Computed values

With transition-state theory on optB88-vdW//r²SCAN+rVV10 (no better than guessing on published processes), we obtain for the initial uptake of (1-ethyl-1,4-cyclohexadiene)(ethylbenzene)ruthenium after the inhibitor butanethiol (100 Pa; a layer with a one-molecule gap in each cell wherever it stays) on adsorbate-free TiN(100) paired with non-crystalline SiO₂ bearing 4.1 OH per square nanometre (precursor partial pressure 10 Pa) (remark: r2SCAN+rVV10 missed its lab check on sticking probabilities; first steps on ideal surfaces, not a film's selectivity; one patch of a glass that a learned potential made; the limits are for a further step that takes 1 s or no time; the reference surface relaxed to a lower form; the slab has a lower form; this approach missed its lab check on selectivity; uptake on SiO2 is rough; uptake on TiN(100) may be too low) a lower end of the estimated range of log10 of the TiN(100) versus SiO₂ uptake-rate ratio at 250 °C of -40.1, a lower end of the estimated range of log10 of the TiN(100) versus SiO₂ uptake-rate ratio at 350 °C of -34.5, an upper bound of the log10 uptake-rate ratio of TiN(100) to SiO₂ at 250 °C of -35.5 and an upper bound of the log10 uptake-rate ratio of TiN(100) to SiO₂ at 350 °C of -28.6. With HSE06-D3//r²SCAN+rVV10, we obtain for NH3 adsorbed on fluorinated monoclinic ZrO2(001), with 7.5 bridging F per nm² (coverage 0.93 per nm², intact) (remark: not checked against measurements) a ΔE_ads (negative means binding) of -1.44 eV. With LAK on r²SCAN geometries, we obtain for an O atom (bonded to 1 In, 1 Ga and 1 Zn at 1.85 to 2.19 Å) in a-In–Ga–Zn–O with cation ratio In:Ga:Zn = 3:1:2 (pristine structure from quench run 7) (remark: such values missed their lab check; a learned potential made the glass) a NQCC C_Q for ¹⁷O of 4.14 MHz. Calculations on Cu substituting for Co at the Σ5 (310)[001] symmetric tilt grain boundary in fluorite CoSi2 (one solute atom per 0.89 nm²) with RPBE (remark: not checked against measurements; the host has moments that may be an artifact; the fracture surfaces are metastable) yield an effect of solute on work of separation, per solute atom, Rice-Wang (positive = cohesion-enhancing, negative = embrittling), ground-state solute site on either fracture surface of -0.56 eV.